crystal, symmetry, method, wavelength (dip in reflectance) [nm], reflectance (dip in reflectance) [%]
LaZn3Si2, #12, r2SCAN, 480, 53
CaY2Mg, P4mm, r2SCAN, 630, 54
Sr2Pd4BiSb3, #115, r2SCAN, 460, 22
Ir2InB2, #139, r2SCAN, 690, 42
ScCuIn, #51, r2SCAN, 400, 47
MgNiSn2, #65, r2SCAN, 580, 54
La2Rh2Pd4B, #123, r2SCAN, 430, 44
Y6Ru5Pd, #71, r2SCAN, 400, 36
ordered Y2BiAs0.5P0.5, #10, r²SCAN+rVV10, 580, 33
Ca8AuGa2, C2/m, r2SCAN, 570, 53
BaPdPt2, R-3m, r2SCAN, 720, 51
Ga3Al11, #71, r2SCAN, 650, 84